First-principles data

chalcopyrite BeSnAs2
functional: HSE06+D3
calculated minimum vertical gap between the valence and conduction bands: 1.42 eV
D_calc: 5.45 g/cm3
signed distance to the hull of all other phases (positive above): -72 meV/atom

Hf2Ni3As3 in Pnma
functional: DFT-r2SCAN
D_calc: 10.41 g/cm3
signed distance to the hull of all other phases (positive above): -5 meV/atom
cohesion energy: 5.17 eV/atom
D(EF): 0.47 per eV per atom

LaNbGe3 in P63/mmc
functional: r²SCAN+rVV10
bulk modulus B0: 112 GPa

Nb2Pt in P42/mnm
functional: DFT-r2SCAN
G-modulus: 107 GPa
Young's modulus of elasticity: 277 GPa